Calculated properties

formula; space group; system; method; remark; result
Bi2Sb2Te3Se3; -; sheet; CHGNet 0.3.0 (machine-learned potential); -; E_mix (reference: BiSbTe3 and BiSbSe3 sheets of the same type) -15.88 meV atom⁻¹
InGa2TeSe2; P3m1; phosphorus-on-tellurium substitution (site 2 of 2), 1 in 8; DD-RSH-CAM; -; "calculated max. energy gap near EF 0.530 eV; calculated energy gap between occupied and unoccupied states 0.047 eV; maximum local spin moment 0.218 μB"
AgNb3O8; Cm; P substituting for O (site 7 of 8), 1 in 24; PBEsol; -; energy of substitution 5.79 eV
Hf4SiN2; Cmcm; neutral vacancy on the silicon sublattice, 42-atom cell; SG4; -; N(E) within ~0.4 eV of EF 0.386 states/eV per atom
Sc3Se2S(100); Immm; 3.7 Å film; LDA; doubtful: it includes the strain energy of another functional's geometry; surface energy σ 1.07 J m-2
LaTaSi3; -; (11-20) film, about 9 Å thick (on the ordered crystal's own axes), with Sn for the outermost Si; N12; -; N(E) within ~0.2 eV of EF 0.593 states/eV per atom
Zr2Al2Si2C5; R-3m; -; LDA; -; N(E) within ~0.4 eV of EF 0.132 states/eV per atom
In3BAs2Sb2; Cm; -; PBEsol; -; Debye temperature (elastic) 248.6 K
AgInSe2; R-3m; cobalt-on-indium substitution, 1 in 7; WC; -; calculated energy gap between occupied and unoccupied states 0.000 eV
Sc5CuZn4; P4/mmm; neutral vacancy on the scandium sublattice (site 3 of 3), 40-atom cell, from the pure elements; r²SCAN+rVV10; -; E_f 2.16 eV
MgVO3; Cmcm; (010) surface, 20.3 Å film; LDA; doubtful: it includes the strain energy of another functional's geometry; surface energy σ 0.90 J m-2
Sc4In2AlN7; Cm; neutral vacancy on the indium sublattice (site 2 of 2), 42-atom cell, from the pure elements; rev-vdW-DF2; doubtful: it includes the strain energy of another functional's geometry; E_f 4.51 eV
TiTaMoRh(110); F-43m; 6.6 Å film; r²SCAN+SOC; -; E_vac − EF 4.58 eV
double perovskite Ba2MoNiO6; -; neutral antisite molybdenum on the nickel sublattice, 40-atom cell; PBEsol; not the ground state; "cell spin magnetic moment 8 μB; maximum local spin moment 1.506 μB"
Ni9InSn2; P4/mmm; neutral vacancy on the nickel sublattice (site 3 of 4), 48-atom cell; SOGGA; -; "N(E) within ~0.4 eV of EF 1.084 states/eV per atom; spin polarization around the Fermi energy -7.25 %; cell spin magnetic moment 1.954 μB; maximum local spin moment 0.115 μB"
Sc4InC2S(11-20); P-6m2; 8.4 Å film; PBEsol; doubtful; N(E) within ~0.2 eV of EF 0.406 states/eV per atom
WIr2Al8; Immm; -; r2SCAN; -; N(E) within ~0.4 eV of EF 0.243 states/eV per atom
TaNbVW(110); F-43m; 11.2 Å film; r2SCAN; -; calculated energy gap 0.00 eV
InAl3P3As(010); Cm; 9.9 Å film; PBEsol; -; calculated energy gap 0.93 eV
MoNi2(11-20); P6/mmm; 10.1 Å film; HSE06; -; E_vac − EF 4.79 eV
Hf2TaNbC4; R-3m; neutral C interstitial, 32-atom cell; r2SCAN; -; maximum change in position of a host atom 0.291 Å
Mg4IrPtSi2; P-6m2; -; HSE06; -; N(E) within ~0.4 eV of EF 0.130 states/eV per atom
VIr2Co; P4/mmm; neutral Ir vacancy, 32-atom cell; HISS; -; N(E) within ~0.4 eV of EF 0.346 states/eV per atom
Ba2SiSe4; Ama2; gallium-on-silicon substitution, 1 in 4; r2SCAN; -; "a-axis lattice constant 10.62 Å; cell length b 10.99 Å; length of lattice vector c 7.751 Å; doped-site bond distance d_avg, averaged over the 4 nearest neighbours 2.424 Å; relative change in volume per atom 0.041 %"
Ti2Ta2CoRu3Al8; Fmm2; -; PBEsol; -; V/N 15.3 Å3/atom
LiMnF4(010); P21/c; 4.6 Å film; r2SCAN; -; electron affinity χ 5.22 eV
Ni8Cu; I4/mmm; -; SevenNet-l3i5 (machine-learned potential); -; bulk modulus 202 GPa
ordered W0.2Mo0.8N; P-6m2; neutral vacancy on the molybdenum sublattice (site 1 of 2), 40-atom cell; SOGGA; doubtful: the cells may differ in a second way, such as a distortion that only some of them made, so their differences needn't come from the stated change; N(E) within ~0.4 eV of EF 0.452 states/eV per atom
Sr2Bi3; Immm; -; HSE06; -; calculated energy gap 0.00 eV
TaPd2; Immm; Ag substituting for Ta, 1 in 9; r²SCAN+SOC; doubtful: it includes the strain energy of another functional's geometry; energy of substitution 1.35 eV
In2Se2S3; C2/m; -; SevenNet-l3i5+D3(BJ) (machine-learned potential); -; "polycrystalline shear modulus in the Voigt-Reuss-Hill approximation 8.72 GPa; isotropic Young's modulus in the Voigt–Reuss–Hill (VRH) scheme 23.15 GPa; highest phonon frequency at q = 0 for the cell used in the calculation 297.3 cm^-1; ν (Hill average) 0.327"
D019 Mg3Y; P63/mmc; neutral hydrogen interstitial, 24-atom cell, Mg-rich; rSCAN; doubtful: it includes the strain energy of another functional's geometry; E_f -0.55 eV